ωB97M-V//ωB97X-D3(BJ) gives the gas-phase dissociation MoCp(CO)(NO)⁺ → MoCp(NO) + CO⁺ (remark: not checked against measurements; the double hybrid and the other functionals disagree; a ground state's spin is unsure; spin-contaminated) a reaction energy for dissociation at 0 K of 9.20 eV.